Calculated properties

[PET-MAD-S 1.6 (machine-learned potential)] Al3Ag in Pm-3m, (111) surface, 14.1 Å film: specific surface energy = 0.9 J m⁻²